Computed values

When a gold-for-indium substitution in zinc blende indium phosphide (charge-neutral, N↑ − N↓ = 2) is calculated with HSE06 (partly with r2SCAN force constants) + T-matrix (remark: not checked against measurements; leaves out scattering by the defect's spin or reorientation; from a small supercell, whose images affect the defect strongly), the frequency of resonant phonon scattering is 0.74 THz. When the gas-phase dissociative ionization e⁻ + SeCl(OiPr) → SeCl⁺ + OiPr + 2 e⁻ is calculated with r2SCAN-D4//ωB97X-D3(BJ) (remark: not checked against measurements), the thermochemical reaction threshold ΔE(0 K) is 11.52 eV. We ran r2SCAN+rVV10 on the Ag(111)/wz-AlN(0001)/Ag(111) heterostructure under short-circuit conditions (8 cation planes thick, fcc Ag strained to fit the film, abrupt single-domain model, at the interface that the polarization points toward) (remark: not checked against measurements; the electrode is strained by up to 5.3%; an electrode reconstructed) and found that its number of contacts per unit area between film Al and electrode Ag atoms is 20.6 per nm², its length of the shortest contact between aluminum in the film and silver in the electrode is 2.66 Å and its mean contact distance between the film's aluminum and the electrode's silver atoms is 2.79 Å. When a substitutional copper impurity adjacent to a vacancy in bcc tantalum (in the most stable geometry along its diffusion pathway) is calculated with r2SCAN (remark: the same calculation in PBEsol missed its lab check), the trace of the relaxation volume tensor is -14.3 Å³. We ran HSE06 on near-interfacial V_O defect containing 2 added H atoms, m-HfO2(001) on a-SiO2 (defect depth 1.5 Å from interface 1, host m-HfO2) (remark: one site in one model; a metastable level; the passivant doesn't stay bonded at the defect; its depth differs with its charge; this method missed its lab check) and found that its trap level Et(+3/+2) above EV of monoclinic HfO2 is 1.37 eV. We ran a mean-field microkinetic model on optB88-vdW//rev-vdW-DF2 (worse than guessing on published processes) on thermal ALD of Al3Ti on Al-terminated Al3Ti(110) from TiBr4, then Al(C2H5)3 (doses: 10 Pa for 2 s then 100 Pa for 10 s, with 5 s purges) (remark: this model missed its lab check; saturation is unsure, as dense layers rebuild the surface; etching, with solid TiC favoured; that may be false, as this functional puts deposition too far uphill; the amount may depend on the film's assumed reach; the co-reactant alone keeps depositing its own metal) and found that its net areal density of Al atoms added per cycle at 400 °C is -7.0 atoms/nm² and its net areal density of Ti atoms added per cycle at 400 °C is -2.3 atoms/nm². We ran r2SCAN-D4//ωB97X-D3(BJ) on the gas-phase ion-pair formation e⁻ + BOI → BO⁻ + I⁺ + e⁻ (remark: not checked against measurements) and found that its thermochemical reaction threshold ΔE(0 K) is 11.61 eV. When SiH2F2(ads) → SiHF2(ads) + H(ads) on Si-terminated NbSi2(10-12) is calculated with optB88-vdW//rev-vdW-DF2 (remark: not checked against measurements), the energy of reaction with all species adsorbed separately is -0.31 eV. We ran transition-state theory on optB88-vdW//r2SCAN+rVV10 on the reaction OctSH → C8H17S* + H* (by C-H scission; OctSH = 1-octanethiol) on W(110) (clean surface) (surface cell area 1.48 nm², p = 10 Pa) (remark: r2SCAN+rVV10 missed its lab check on sticking probabilities; crowded by its periodic images; with estimated vibrations) and found that its log10 of the site-normalized net reaction rate in s⁻¹ at 150 °C, with competing channels neglected is 2.4, its log10 of the site-normalized net reaction rate in s⁻¹ at 250 °C, with competing channels neglected is 4.0, its log10 of the site-normalized net reaction rate in s⁻¹ at 350 °C, with competing channels neglected is 4.2 and its log10 of the site-normalized net reaction rate in s⁻¹ at 450 °C, with competing channels neglected is 4.2. When gaseous Cu(acac)(CNMe) (name: (acetylacetonato)(methyl isocyanide)copper) is calculated with binary-encounter-Bethe (BEB) theory on Hartree-Fock orbitals with an ωB97M-V threshold (remark: not checked against measurements; its ionization threshold is unsure; Hartree-Fock's electronic state may differ from DFT's), the total electron impact ionisation cross-section at 50 eV is 19.9 Å², the total electron impact ionisation cross-section at 70 eV is 22.0 Å², the total electron impact ionisation cross-section at 100 eV is 22.4 Å², the total electron impact ionisation cross-section at 200 eV is 19.3 Å², the total electron impact ionisation cross-section at 500 eV is 12.2 Å² and the total electron impact ionisation cross-section at 1000 eV is 7.68 Å². We ran PBEsol (partly with r2SCAN force constants) + T-matrix and Boltzmann transport on a substitutional gold impurity in carbon [Fd-3m, cubic] (defect charge -1, spin moment 2 μB, concentration 1·10²⁰ cm⁻³, neglecting scattering by free electrons and holes) (remark: the same calculation in r2SCAN missed its lab check on dopants that give free carriers; leaves out scattering by the defect's spin or reorientation; rough, as its spin state depends on the k-points) and found that its lattice thermal conductivity (T = 300 K, boundary mean free path Λb = 20 nm) is 59.4 W m⁻¹ K⁻¹, its lattice thermal conductivity (T = 300 K, boundary mean free path Λb = 100 nm) is 142 W m⁻¹ K⁻¹ and its lattice thermal conductivity (T = 300 K, boundary mean free path Λb = 1000 nm) is 221 W m⁻¹ K⁻¹. We ran detailed balance with unit sticking on r2SCAN+rVV10//rev-vdW-DF2 on CH3NCH2 adspecies on the Al termination of CuAl2(001) (theta phase) (remark: the same calculation in rev-vdW-DF2 missed its lab check on binding energies) and found that its lg(k_des/s⁻¹) at T = 200 °C is -9.7, its lg(k_des/s⁻¹) at T = 300 °C is -4.9 and its lg(k_des/s⁻¹) at T = 400 °C is -1.5.